Calculations on an isolated Lu⁰–Pb⁰ atom pair (lowest electronic state found, relative to the separate atoms) with scalar-relativistic Hartree-Fock (remark: not checked against measurements; lacks spin-orbit coupling, which matters here) yield an interaction energy ΔE_int at 2 Å of 7.144 eV, an interaction energy ΔE_int at 2.2 Å of 2.967 eV, an interaction energy ΔE_int at 2.4 Å of 0.422 eV and an interaction energy ΔE_int at 2.6 Å of -0.902 eV.

Calculations on 2H-MoTe2 (P63/mmc) with a substitutional Ta_Mo density of 2.6×10²⁰ cm⁻³ (2% of the Mo sublattice) (bulk layered crystal, periodic array of neutral dopants, at the undoped r2SCAN+rVV10 lattice) with r²SCAN on r²SCAN+rVV10 geometries (remark: the same calculation in HSE06 missed its lab check) yield a spin-orbit correction to the optical mass of the rigid-band host at equal hole concentration of -10 %.

With rev-vdW-DF2, we obtain for the surface reaction AlH(CH3)2(a) → AlH(CH3)(a) + CH3(a) on Al-terminated Al3Ti(110) with F preadsorbed at 15.0 atoms nm⁻² (1.4 nm² cell) (remark: this method puts whole depositions too far uphill; the surface itself rearranges; an adsorbed state may be short-lived; the layer rearranges into a lower form than its reference; the layer has a lower arrangement that the search missed; may include a further rebuilding of the surface) a ΔE_rxn (species adsorbed separately) of -1.30 eV.

With HSE06, we obtain for Ce on Zr's site in HfZrO4 (P21) (an ordered alloy) a nearest-neighbor Ce-O distance (charge state 0) of 2.10 angstrom, an off-centre displacement of the Ce atom at charge 0 of 0.09 angstrom, a nearest-neighbor Ce-O distance (charge state -1) of 2.21 angstrom and an off-centre displacement of the Ce atom at charge -1 of 0.11 angstrom.

With r²SCAN, we obtain for an O atom (bonded to 3 In; 2.58 Å from the defect) at interstitial H (charge -1; as H on metal; nearest metals In at 1.9 Å, In at 2.0 Å, In at 2.7 Å, In at 2.9 Å and In at 3.5 Å) in amorphous In-Ga-Zn-O (In:Ga:Zn = 4:1:1) (remark: not checked against measurements; a learned potential made the glass; usually not the lowest form at this charge; without the cell's charged background, about 0.2 eV higher per unit of positive charge; with the core hole its sign may differ) an O 1s BE shift (initial state only) vs. mean O BE of the defect-free film of 0.17 eV and an initial-state oxygen 1s core-electron binding energy minus that of the same atom without the defect of -0.01 eV.

Calculations on an O atom (in C2CoNO3; bonded to N; accepting an H bond from O) of the adsorbed product of the step Co(CO)3(NO) → Co(CO)2(NO)* + CO on α-cristobalite SiO2(101) with 4.9 single silanols per nm² (coverage 0.61 per nm²) with r²SCAN on r²SCAN+rVV10 geometries (remark: the product may have lower forms) yield a net Bader charge of the oxygen atom in the ground state of -0.55 e, a Bader charge of O with the core hole (hole charge included) of -0.42 e and a Bader electrons gained by the adsorbate upon core-hole creation (overestimates the charge transfer) of 0.13.

With r²SCAN+rVV10, we obtain for an O dangling bond (backed by two Hf) with Cl in place of the O near the interface of amorphous HfO2 on monolayer MoS2 (1.2 Å into the amorphous HfO2 from interface 1) (remark: one site in one model; shallow levels aren't counted) an energetically favored charge state across the whole bandgap of monolayer (ML) MoS2 of 0.00 e.

With harmonic transition-state theory on optB88-vdW//rev-vdW-DF2, we obtain for surface Rh(CH2CHCH2)(CO)2 splitting into Rh(CO)2 and CH2CHCH2, all adsorbed, on Al/Rh-terminated RhAl(110) precovered with 2.0 CH3CH(CH2)CH3 per nm² (1.01 nm² cell) (remark: the same calculation in rev-vdW-DF2 missed its lab check on clean surfaces' barriers; the layer rearranges into a higher form than its reference, and a lower one may exist; may be too fast, as any rise to the separated fragments isn't counted) a log10 of the rate constant of the forward reaction in s⁻¹ at 200 °C of 8.1, a log10 of the rate constant of the forward reaction in s⁻¹ at 300 °C of 9.0, a log10 of the rate constant of the forward reaction in s⁻¹ at 400 °C of 9.7 and a log10 of the reactive uptake coefficient at 300 °C, excluding site blocking by the layer of 0.0.

With PBE0-D3(BJ)//ωB97X-D3(BJ), we obtain for the gas-phase protolysis MoBr4 + HCl → MoBr3Cl + HBr (remark: the same calculation in ωB97M-V missed its lab check on transition metals' reaction enthalpies) an enthalpy change from reactants to products at 298 K of 8.3 kJ/mol.

With HSE06, we obtain for the boron-vacancy pair (BGa–VGa) in gallium nitride (in its lowest form at each charge) (remark: not checked against measurements) a formation energy relative to the unstrained crystal at -1.5% hydrostatic volume strain, charge -1, Fermi energy at the valence band edge of -196 meV, a formation energy relative to the unstrained crystal at +1.5% hydrostatic volume strain, charge -1, Fermi energy at the valence band edge of 170 meV, a ΔE_form (-2% biaxial strain, (001) plane, q = -1, EF at VBM) of -510 meV, a ΔE_form (+2% biaxial strain, (001) plane, q = -1, EF at VBM) of 176 meV, a change in defect formation energy at -1% strain under uniaxial stress along [100] for charge state -1, most favorable orientation, Fermi level at the VBM of -140 meV and a change in defect formation energy at +1% strain under uniaxial stress along [100] for charge state -1, most favorable orientation, Fermi level at the VBM of -16 meV.

With r²SCAN, we obtain for the antimony-antimony pair (SbSi–SbSi) in silicon (net spin 0 μB at charge +2 and 1 μB at charge +1) (remark: the pair isn't bound at some charges; depends on the cell's size) a configuration coordinate displacement ΔQ for the +2/+1 transition of 0.34 amu^½ Å and a maximum atomic displacement between charge states +2 and +1 of 0.02 angstrom.

With r²SCAN+rVV10, we obtain for ZnEt2 adsorbed on bare Ru(10-10) (coverage 1.09 per nm², intact) (remark: at best metastable, as a reacted form is lower in r2SCAN+rVV10) a total Bader charge summed over the adsorbate atoms, net of nuclear charge of -0.02 e and a ΔΦ of -1.10 eV.